{"compound": "Sc-Co-Al-Sn compound Sc3CoAl3Sn2", "space_group": "P31m", "method": "DFT-HSE06", "density of states within about 0.4 eV of the Fermi level [states/eV per atom]": 0.299}
{"compound": "BaYTeSeH", "space_group": "Pmmm", "method": "SG4", "energy of mixing from BaYSe2H and BaYTe2H in the P4/mmm structure [meV/atom]": 24.05}
{"compound": "yttrium scandium indium nitride (YScInN3)", "space_group": "P4/nmm", "system": "(100) facet, 5.0 Å film", "method": "DFT-PBEsol", "work function [eV]": 3.81}
{"compound": "tantalum molybdenum nitride (TaMoN)", "space_group": "P4/nmm", "system": "rhenium at the tantalum position, 1 in 8", "method": "SevenNet-0 (machine-learned potential)", "substitution energy [eV]": 3.13}
{"compound": "In2S3", "space_group": "Pbam", "method": "r2SCAN+D3(BJ)-ATM", "hole mass (harmonic mean over directions) [m_e]": 0.820}
{"compound": "SnSi7Ge8", "space_group": "Amm2", "system": "neutral vacancy on the silicon sublattice (site 4 of 4), 32-atom cell", "method": "DFT-HSE06", "computed gap between filled and empty levels [eV]": 0.000}
{"compound": "La-Pt-Cu-In compound La3Pt2CuIn3", "space_group": "P31m", "system": "strontium at the lanthanum position, 1 in 9", "method": "DFT-PBEsol", "lattice constant a [Å]": 7.675, "lattice constant c [Å]": 4.058, "mean distance from the doped site to its 11 nearest neighbours [Å]": 3.287, "change in volume per atom [%]": 0.265}
{"compound": "Ga2AlAsSe3", "space_group": "Cm", "system": "(010) surface, 7.7 Å film", "method": "MGGAC", "remark": "doubtful: the cells may differ in a second way, such as a distortion that only some of them made, so their differences needn't come from the stated change", "electron affinity [eV]": 4.09}
{"compound": "Cs-Rb-Hg-Bi compound Cs2Rb2HgBi2", "space_group": "R-3m", "method": "r2SCAN+SOC", "computed band gap [eV]": 0.41}
{"compound": "palladium copper antimonide (Pd5Cu2Sb)", "space_group": "I4/mmm", "system": "(100) facet, 8.1 Å film", "method": "DFT-HSE06", "work function [eV]": 4.74}
{"compound": "Ge2SnCl7F", "space_group": "Cm", "method": "HSEsol", "computed band gap [eV]": 2.64}
{"compound": "Cr-Zn compound CrZn4", "space_group": "I4/m", "method": "DFT-PBEsol", "density of states within about 0.2 eV of the Fermi level [states/eV per atom]": 0.393, "spin polarisation near the Fermi level [%]": -10.98, "shear modulus (Hill average) [GPa]": 34.11, "Young's modulus (Hill average) [GPa]": 91.81, "elastic constant C11 [GPa]": 146.1, "elastic constant C12 [GPa]": 74.07}
{"compound": "hafnium niobium silicide (HfNb2Si2)", "space_group": "P4/mbm", "system": "(100) facet, 10.2 Å film", "method": "DFT-HSE06", "remark": "doubtful: it includes the strain energy of another functional's geometry", "surface energy [J/m2]": 2.90}
{"compound": "dizirconium carbide", "space_group": "P-3m1", "system": "titanium at the zirconium position, 5.56% Ti", "method": "DFT-r2SCAN", "lattice constant a [Å]": 3.316, "lattice constant c [Å]": 5.433, "mean distance from the doped site to its 3 nearest neighbours [Å]": 2.171, "change in volume per atom [%]": -1.283}
{"compound": "In6TeS2Se3", "space_group": "Cm", "system": "sheet, 2 layers", "method": "r2SCAN+D3(BJ)", "mean distance to the nearest neighbour [Å]": 2.603, "height between the outermost atoms [Å]": 14.16, "mean spacing of the layers [Å]": 8.522}
{"compound": "Ti-Ir-Rh compound Ti4IrRh", "space_group": "P4/mmm", "method": "DFT-r2SCAN", "lattice constant a [Å]": 3.055, "lattice constant c [Å]": 9.788}
{"compound": "Th-Cd compound ThCd2", "space_group": "P6/mmm", "system": "(11-20) facet, 12.5 Å film", "method": "DFT-r2SCAN", "surface energy [J/m2]": 1.00}
{"compound": "Mg-Ir-Rh-In compound Mg3Ir2RhIn3", "space_group": "P-62m", "system": "(10-10) facet, 6.6 Å film", "method": "DFT-HSE06", "computed band gap [eV]": 0.00}
{"compound": "CaIn2Ga2", "space_group": "I4/mmm", "system": "neutral In-on-Ga antisite, 25-atom cell, from the pure elements", "method": "DFT-r2SCAN", "defect formation energy [eV]": 0.26}
{"compound": "Sc-W-Al compound ScW2Al4", "space_group": "I4/mmm", "system": "tin at the aluminum position, 1 in 16", "method": "mBEEF", "density of states within about 0.4 eV of the Fermi level [states/eV per atom]": 0.456}
{"compound": "Ca2Ir3Si", "space_group": "R-3m", "system": "As substituting for Si, 1 in 4", "method": "DFT (LDA)", "density of states within about 0.4 eV of the Fermi level [states/eV per atom]": 0.627}
{"compound": "barium titanium fluoride (BaTiF5)", "space_group": "C2/c", "system": "neutral hydrogen at an interstitial site, 42-atom cell", "method": "SCAN+rVV10", "net spin moment of the cell [μB]": 5, "largest spin moment on one atom [μB]": 0.907}
{"compound": "zirconium indium telluride (ZrInTe)", "space_group": "I4/mmm", "system": "(100) facet, 4.0 Å film", "method": "DFT-r2SCAN", "surface energy [J/m2]": 0.83}
{"compound": "Mg4Hf3ZrRh4Ga4", "space_group": "P-43m", "method": "PET-OMat-S (machine-learned potential)", "shear modulus (Hill average) [GPa]": 41.66, "Young's modulus (Hill average) [GPa]": 111.7, "highest zone-centre vibration of the computed cell [cm⁻¹]": 278.5, "energy of mixing from MgHfRhGa and MgZrRhGa in the F-43m structure [meV/atom]": -0.874, "Poisson's ratio (Hill average)": 0.341, "longitudinal speed of sound in a polycrystal [km/s]": 4.483}